Computed values

| Crystal | Symmetry | System | Theory | Remark | Result |
|---|---|---|---|---|---|
| rhombohedral yttrium scandium aluminum oxide (Y2ScAlO6) | R-3 | uniaxially strained by +1.6% along [0001], zero transverse strain | DFT-PBEsol | - | E_strained − E_unstrained 1.857 meV atom⁻¹; uniaxial stress (tension positive) 3.673 GPa |
| Ba3Ti2O7 | Imm2 | -2% biaxial strain in the (010) plane | DFT-r2SCAN | - | E_strained − E_unstrained 8.893 meV atom⁻¹; direction-averaged in-plane stress σ_ip (positive for tension) -5.093 GPa |
| tetragonal TiAu4 intermetallic | I4/m | biaxially strained by -1% in the (001) plane | HSEsol | - | E_strained − E_unstrained 1.135 meV atom⁻¹; direction-averaged in-plane stress σ_ip (positive for tension) -1.171 GPa |
| cubic TaZn7 intermetallic | Fm-3m | uniaxial strain ε = +1.5% along [111] | DFT-PBEsol | doubtful | E_strained − E_unstrained 1.007 meV atom⁻¹ |
| Sb2InSn | P4/mmm | -2% biaxial strain in the (001) plane | PBEsol+D3(BJ)-ATM+SOC | doubtful | E_strained − E_unstrained 13.12 meV atom⁻¹ |
| Zn2Ge2PAs3 | P1 | +2% uniaxial strain along [100] | DFT-PBEsol | - | E_strained − E_unstrained 2.568 meV atom⁻¹; uniaxial stress (tension positive) 1.996 GPa |
| L10 AuCu | P4/mmm | -4.5% (100) biaxial strain, out-of-plane dimension fixed | MACE-MPA-0 (machine-learned potential) | - | E_strained − E_unstrained 63.38 meV atom⁻¹; direction-averaged in-plane stress σ_ip (positive for tension) -17.25 GPa |
| cubic vanadium chromium germanide (V6CrGe) | Pm-3 | uniaxial strain ε = -1.2% along [001] | MACE-MPA-0 (machine-learned potential) | - | E_strained − E_unstrained 1.289 meV atom⁻¹; uniaxial stress (tension positive) -2.694 GPa |
| tetragonal gadolinium palladium silicide (GdPd2Si2) | I4/mmm | uniaxially strained by -4.5% along [001], zero transverse strain | CHGNet 0.3.0 (machine-learned potential) | - | E_strained − E_unstrained 18.75 meV atom⁻¹; uniaxial stress (tension positive) -8.658 GPa |
| orthorhombic niobium boride (Nb3B4) | Immm | uniaxially strained by +3.6% along [100], zero transverse strain | PET-OMat-S (machine-learned potential) | - | E_strained − E_unstrained 21.24 meV atom⁻¹; uniaxial stress (tension positive) 16.93 GPa |
| ζ′-Au5Sn | - | biaxially strained by -1.5% in the (0001) plane | PET-OMat-S (machine-learned potential) | - | E_strained − E_unstrained 2.517 meV atom⁻¹; direction-averaged in-plane stress σ_ip (positive for tension) -1.501 GPa |
| monoclinic TiNiCu2 intermetallic | P2_1/m | +1% (001) biaxial strain, out-of-plane dimension fixed | PET-OMAD-S (machine-learned potential) | - | E_strained − E_unstrained 2.655 meV atom⁻¹; direction-averaged in-plane stress σ_ip (positive for tension) 3.410 GPa |
| monoclinic AgZnBi intermetallic | C2/m | biaxially strained by +1.2% in the (010) plane | PET-OMat-S (machine-learned potential) | - | E_strained − E_unstrained 1.167 meV atom⁻¹; direction-averaged in-plane stress σ_ip (positive for tension) 0.647 GPa |
| Hf4ZrN4 | I4/m | -0.5% biaxial strain in the (001) plane | DFT-PBEsol | - | E_strained − E_unstrained 0.985 meV atom⁻¹; direction-averaged in-plane stress σ_ip (positive for tension) -2.245 GPa |
| tetragonal Co2PdFe4 intermetallic | I4mm | biaxially strained by +1.6% in the (110) plane | EAM (force field) | - | E_strained − E_unstrained 5.840 meV atom⁻¹; direction-averaged in-plane stress σ_ip (positive for tension) 4.728 GPa |
| tetragonal Nb5WCo4 intermetallic | P4/mmm | uniaxial strain ε = +0.75% along [001] | PET-OMat-S (machine-learned potential) | doubtful: it relaxed to a cell whose proportions differ from the given one's by over 8% | E_strained − E_unstrained 0.256 meV atom⁻¹; uniaxial stress (tension positive) 0.750 GPa |
| monoclinic Ge7Si | Cm | uniaxial strain ε = +2.25% along [100] | DFT (LDA) | - | E_strained − E_unstrained 4.789 meV atom⁻¹; uniaxial stress (tension positive) 3.015 GPa |
| rhombohedral silver copper chloride (Ag4CuCl5) | R3m | biaxially strained by +0.8% in the (0001) plane | PET-MAD-S 1.6 (machine-learned potential) | - | E_strained − E_unstrained 0.220 meV atom⁻¹; direction-averaged in-plane stress σ_ip (positive for tension) 0.188 GPa |
| trigonal Pb2In2S3Po2 | P-3m1 | +2.4% (0001) biaxial strain, out-of-plane dimension fixed | r2SCAN+rVV10 | - | E_strained − E_unstrained 9.555 meV atom⁻¹; direction-averaged in-plane stress σ_ip (positive for tension) 2.193 GPa |
| Cs3RbOI2 | Immm | +2% biaxial strain in the (001) plane, other dimensions held | DFT-r2SCAN | - | E_strained − E_unstrained 2.834 meV atom⁻¹; direction-averaged in-plane stress σ_ip (positive for tension) 0.514 GPa |
| monoclinic lutetium selenide (Lu6Se5) | C2/m | biaxially strained by +1.6% in the (001) plane | PET-OMat-S (machine-learned potential) | - | E_strained − E_unstrained 3.634 meV atom⁻¹; direction-averaged in-plane stress σ_ip (positive for tension) 1.518 GPa |
| SnGe | C2/m | +0.8% biaxial strain in the (001) plane | GFN1-xTB (tight binding) | - | E_strained − E_unstrained 1.106 meV atom⁻¹; direction-averaged in-plane stress σ_ip (positive for tension) 0.737 GPa |
| rhombohedral potassium ruthenium oxide (KRuO3) | R-3 | biaxially strained by +3% in the (0001) plane | MACE-MPA-0 (machine-learned potential) | - | E_strained − E_unstrained 18.34 meV atom⁻¹; direction-averaged in-plane stress σ_ip (positive for tension) 6.302 GPa |
| zirconium selenide (ZrSe3) | - | ultrathin sheet, +4.8% equibiaxial in-plane strain | DFT (LDA) | - | E_strained − E_unstrained 36.09 meV atom⁻¹; avg. in-plane σ_2D (tension > 0) 4.680 N/m |
| UCu2P2 | P-3m1 | +2.25% biaxial strain in the (10-10) plane, other dimensions held | SevenNet-l3i5 (machine-learned potential) | - | E_strained − E_unstrained 12.44 meV atom⁻¹; direction-averaged in-plane stress σ_ip (positive for tension) 5.056 GPa |
| Sr3MgFe2O9 | P-3m1 | -4.5% biaxial strain in the (0001) plane, other dimensions held | MACE-MPA-0 (machine-learned potential) | - | E_strained − E_unstrained 47.67 meV atom⁻¹; direction-averaged in-plane stress σ_ip (positive for tension) -15.51 GPa |
| tetragonal Pd2Pt2Al intermetallic | I4/mmm | uniaxial strain ε = +3% along [100] | MACE-MPA-0 (machine-learned potential) | - | E_strained − E_unstrained 4.677 meV atom⁻¹; uniaxial stress (tension positive) 2.967 GPa |
| orthorhombic Cr2Ir intermetallic | Cmcm | biaxially strained by -1.5% in the (001) plane | DFT-PBEsol | - | E_strained − E_unstrained 5.427 meV atom⁻¹; direction-averaged in-plane stress σ_ip (positive for tension) -4.489 GPa |
| Mg3CdZn3O7 | R3m | +2.4% biaxial strain in the (0001) plane, other dimensions held | MACE-MPA-0 (machine-learned potential) | - | E_strained − E_unstrained 11.00 meV atom⁻¹; direction-averaged in-plane stress σ_ip (positive for tension) 5.355 GPa |
| orthorhombic barium palladium sulfide (BaPdS2) | Cmcm | -3% (001) biaxial strain, out-of-plane dimension fixed | SevenNet-0 (machine-learned potential) | - | E_strained − E_unstrained 14.44 meV atom⁻¹; direction-averaged in-plane stress σ_ip (positive for tension) -3.240 GPa |
| rocksalt YN | Fm-3m | uniaxial strain ε = -0.75% along [001] | TM | - | E_strained − E_unstrained 0.883 meV atom⁻¹; uniaxial stress (tension positive) -2.438 GPa |
| Ti2Nb2MoNi | P4mm | -1.5% biaxial strain in the (110) plane | SevenNet-l3i5 (machine-learned potential) | - | E_strained − E_unstrained 3.080 meV atom⁻¹; direction-averaged in-plane stress σ_ip (positive for tension) -2.111 GPa |